Calculated properties

Formula	Space group	Case	Theory	Remark	Result	experiment
monoclinic RuCo2NiSi8	C2/m, no. 12	at 3 GPa	PBE	-	lattice constant a 12.78 Å; lattice constant b 3.799 Å; lattice constant c 6.650 Å; density 5.240 g/cm³; mean distance to the nearest neighbour 2.312 Å; shortest distance from Ni to its first shell of neighbours 2.325 Å	-
rhombohedral Ge7Si3	R3m, no. 160	+0.8% biaxial strain in the (10-10) plane	GFN1-xTB (tight binding)	doubtful: the gap is so narrow that the bands may be inverted	hole mass (harmonic mean over directions) 0.093 m_e	-
In2AlP2As	P3m1	-	SevenNet-0 (machine-learned potential)	-	volume 25.4 Å³ per atom	-
GaAl3P2As2	Pm	+0.8% uniaxial strain along [001]	PBEsol	doubtful	static dielectric constant 11.8	-
trigonal Mo2S2SeTe	P3m1, no. 156	-3% biaxial strain in the (0001) plane	LDA	-	volume 18.3 Å³ per atom	-
rhombohedral Sn3HfO8	R-3, no. 148	-	MACE-MPA-0 (machine-learned potential)	without LO-TO splitting	highest zone-center phonon frequency 653 cm⁻¹	-
hexagonal Ni2Ge	P63/mmc, no. 194	-	PBE	-	density of states within about 0.2 eV of the Fermi level 0.635 states/eV per atom	-
trigonal Hg4SeTe3	P3m1, no. 156	-	Stillinger-Weber (force field)	without LO-TO splitting	highest zone-center phonon frequency 202 cm⁻¹	-
L12 ScPd3	Pm-3m, no. 221	-	PBEsol	-	density of states within about 0.2 eV of the Fermi level 0.666 states/eV per atom; mean Fermi velocity 3.647 10⁵ m/s	-
GeSi3	P-4m2	-4.5% biaxial strain in the (001) plane	HSE06	-	calculated band gap 0.37 eV	-
CaIrO3-type Ga2O3	-	-	r²SCAN+D3(BJ)	-	calculated band gap 2.06 eV	Ga2O3 (C2/m): band gap 4.8 eV
cubic FeSb2	Pa-3, no. 205	-	rVV10	-	formation energy 0.22 eV per atom	FeSb2 (Pnnm): formation enthalpy -15.1 kJ/mol (298 K)
trigonal AuInSe2	P3m1, no. 156	-	revPBE	-	density of states within about 0.2 eV of the Fermi level 0.188 states/eV per atom	-
monoclinic W4S5Se3	Cm, no. 8	-	PBE+D3(BJ)	-	mean distance from the W site to its 6 nearest neighbours 2.456 Å	-
TiLi	P4/nmm	-	r2SCAN	doubtful	mean Fermi velocity 2.748 10⁵ m/s	-
hexagonal NiSb	-	+0.75% biaxial strain in the (0001) plane	PBE	-	density of states within about 0.2 eV of the Fermi level 0.590 states/eV per atom; mean Fermi velocity 6.092 10⁵ m/s; energy relative to the unstrained cell 1.300 meV/atom; mean in-plane stress, positive in tension 1.372 GPa	-
tetragonal K2BrCl	P4/mmm, no. 123	-	PBE0@PBE	-	calculated band gap 6.46 eV	-
trigonal MoSeTe	P-3m1, no. 164	-	HSE06	-	calculated smallest direct gap 1.659 eV	-
monoclinic SnCSi2O8	C2, no. 5	-1.5% biaxial strain in the (001) plane	PBEsol0	doubtful: it includes the strain energy of another functional's geometry	energy relative to the unstrained cell -1.765 meV/atom	-
orthorhombic GaB2AsSb2	Imm2, no. 44	-	r2SCAN	-	density 5.788 g/cm³; mean distance to the nearest neighbour 2.215 Å; lattice constant a 3.805 Å; lattice constant b 11.33 Å; lattice constant c 5.453 Å; mean distance from the B site to its 4 nearest neighbours 2.255 Å	-
trigonal Cd2HgS2Se	P3m1, no. 156	-	MACE-MPA-0 (machine-learned potential)	-	volume 27.9 Å³ per atom	-
monoclinic Cu2CoSnSe4	C2, no. 5	+3% biaxial strain in the (001) plane, other dimensions held	PBEsol	-	net magnetic moment 0.00 μB per atom	-
hexagonal Ba3BPO7	P63mc, no. 186	+1.5% uniaxial strain along [0001]	HSE06@PBE	-	calculated smallest direct gap 5.080 eV	-
CuAu-ordered AgInSe2	P-4m2	-	WC	-	lowest optical phonon at the zone centre (negative if imaginary) 30.65 cm⁻¹	-